Simulation summary

A (11$\bar{2}$0) thin film of PtFeO$_{2}$ (platinum iron oxide) (approximately 8 Å thick, indexed in the ordered unit cell, with Cr on the outermost Fe sites) was studied in HSE03, where its largest spin moment on one atom equals 2.520 μB.
As$_{Se}$ (site 5 of 6) in Cd$_{3}$Hg$_{2}$ZnSe$_{6}$ (cadmium mercury zinc selenide) (space group Pm) (1 out of 12) was studied in r2SCAN (remark: doubtful: the moment doesn't fit the electron count, so bands are partly filled on this k-mesh), where its net spin moment of the cell equals 0.555 μB and its largest spin moment on one atom equals 0.148 μB.
Within HSE06+D3(BJ), P substituting for Se (site 4 of 4) in VMo2NbSe8 (space group P-6m2) (1 in 24) (remark: doubtful) is found to have a substitution energy of 1.53 eV.
Within PBEsol, neutral Vac$_{O}$ (6-fold site) in Na$_{2}$ScCrO$_{4}$ (sodium scandium chromium oxide) (space group P2/m) (32 atoms/cell) is found to have a net spin moment of the cell of 12 μB and a largest spin moment on one atom of 2.729 μB.
Within HSE06, a 2D sheet of YI$_{3}$ (yttrium iodide) is found to have an electron affinity of 3.14 eV.
Zr$_{Nb}$ in L12 NbRu$_{3}$ (space group Pm$\bar{3}$m) (dopant: Zr, 11.1%) was studied in PBEsol, where its density of states within about 0.4 eV of the Fermi level equals 1.116 states/eV per atom.
A (100)-oriented surface of Co$_{3}$Ni$_{2}$O$_{8}$ (cobalt nickel oxide) (space group C2/m) (4.4 Å thick film) was studied in r2SCAN, where its surface energy equals 0.94 J/m2.
Within PBEsol, Ca$_{Pt}$ (site 3 of 3) in PtS (platinum sulfide) (space group P4$_{2}$/m) (dopant: Ca, 3.12%) is found to have a calculated widest gap near the Fermi level of 0.330 eV and a calculated gap between filled and empty levels of 0.330 eV. Measurements on undoped PtS (P42/mmc) find a band gap of 0.64 eV (thermal gap).
A (100)-oriented surface of MgHg$_{2}$Se$_{3}$ (magnesium mercury selenide) (space group Imm2) (10.8 Å thick film) was studied in WC (remark: doubtful: it includes the strain energy of another functional's geometry), where its surface energy equals 0.28 J/m2.
Within MACE-MPA-0 (machine-learned potential), neutral O$_{i}$ in Zr$_{4}$N$_{3}$ (zirconium nitride) (space group I4/mmm) (35-atom host supercell, N-rich regime) is found to have a formation energy of -4.57 eV.
Within PBEsol, the Sc-Hf-Mn-Bi compound Sc$_{3}$Hf$_{3}$MnBi$_{2}$ (space group P$\bar{6}$2m) is found to have a lattice constant a of 7.726 Å and a lattice constant c of 3.793 Å.
A (100)-oriented surface of SrRuIrSi$_{2}$ (strontium ruthenium iridium silicide) (space group I$\bar{4}$m2) (12.5 Å thick film) was studied in MVS, where its density of states within about 0.2 eV of the Fermi level equals 0.464 states/eV per atom.
AuSnAs (gold tin arsenide) (space group C2) was studied in optB88-vdW, where its lowest optical phonon at the zone centre (negative if imaginary) equals 46.01 cm⁻¹.
The (100) surface of MgGa2Al2 (space group I4/mmm) (8.2 Å film) was studied in r2SCAN+SOC, where its calculated band gap equals 0.00 eV.
Within HSE06, a (110)-oriented surface of Cs$_{2}$RbFeF$_{6}$ (cesium rubidium iron fluoride) (space group Fm$\bar{3}$m) (6.5 Å thick film) is found to have a mean distance to the nearest neighbour of 2.215 Å, a distance between the film's outermost nuclei of 5.155 Å and a shortest distance between two atoms of 1.894 Å.
A sheet of Pt3TeS2Se3 (space group Cm) (1 layer) was studied in BEEF-vdW (remark: doubtful), where its ionization energy equals 5.64 eV.
Within MS0, Bi$_{Si}$ in LaW$_{2}$Si$_{2}$C (space group P4/mmm) (1 out of 8) is found to have a density of states within about 0.4 eV of the Fermi level of 0.448 states/eV per atom.
the Lu-Ir compound Lu$_{5}$Ir$_{2}$ (space group C2/c) was studied in HSE06, where its calculated band gap equals 0.00 eV.
Within rev-vdW-DF2, Ba substituting for La in RbK2LaBr6 (space group R3) (1 out of 4) (remark: doubtful: it includes the strain energy of another functional's geometry) is found to have a substitution energy of 2.68 eV.
Within PBEsol, Al$_{3}$In$_{2}$GaN$_{2}$As$_{4}$ (space group Cm) is found to have a volume of 19.6 Å³/atom.
Within r2SCAN, Na substituting for Cu in stannite Cu2ZnGeSe4 (space group I-42m) (1 in 8) is found to have a substitution energy of -1.03 eV.
A (110)-oriented surface of Sc-Au-Cu compound Sc$_{5}$AuCu$_{4}$ (space group P4/mmm) (9.2 Å thick film) was studied in PBEsol, where its work function equals 3.57 eV.
Within PET-OMat-S (machine-learned potential), P$_{Sb}$ (next to 3 Ga and 1 In) in InGa$_{5}$Sb$_{6}$ (indium gallium antimonide) (space group P2) (1 out of 12) is found to have a substitution energy of -0.20 eV.
A (100)-oriented surface of Mg-In-Sn compound Mg$_{7}$InSn$_{2}$ (space group I4/mmm) (9.6 Å thick film) was studied in r2SCAN, where its density of states within about 0.2 eV of the Fermi level equals 0.262 states/eV per atom.
A (001) thin film of KNaZnSe$_{2}$ (potassium sodium zinc selenide) (roughly 8 angstroms thick, using the ordered phase's crystallographic axes) was studied in LDA, where its ionization energy equals 4.84 eV.
Within r2SCAN, Na$_{2}$CdSnCl$_{6}$ (sodium cadmium tin chloride) (space group R3) is found to have a lattice constant a of 6.955 Å and a lattice constant c of 18.79 Å.
Within r2SCAN+D3(BJ), B$_{24}$AuSi$_{7}$ (space group P1) (pair in the far arrangement) is found to have a calculated widest gap near the Fermi level of 0.327 eV and a calculated gap between filled and empty levels of 0.000 eV.
Within SevenNet-0+D3(BJ) (machine-learned potential), Ge$_{P}$ (site 2 of 2) in La$_{4}$P$_{3}$Sb (space group Pmmm) (1 out of 12) is found to have a substitution energy of 1.66 eV.
Ti3Sn (space group Cmcm) was studied in MS1 (remark: doubtful: it includes the strain energy of another functional's geometry), where its formation energy equals -0.36 eV/atom.
Within HISS, a (10$\bar{1}$1)-oriented surface of Ta-W compound Ta$_{2}$W (space group P$\bar{3}$m1) (9.2 Å thick film) (remark: doubtful: it includes the strain energy of another functional's geometry) is found to have a surface energy of 3.79 J/m2.
The (110) surface of Pt2Au (space group I4/mmm) (9.9 Å film) was studied in EAM (force field), where its surface energy equals 1.06 J/m2.
YLuS$_{2}$Te (space group C2) was studied in PBEsol (remark: doubtful: it relaxed to a cell whose proportions differ from the given one's by over 8%), where its elastic Debye temperature equals 236.9 K.